First-principles data

C28H32ClCuN8S4 in I-4 | r2SCAN+rVV10 shifted to the HSE06 gap | n(E ⊥ c) at 589 nm: 1.82 | refractive index n_c at 589 nm: 1.88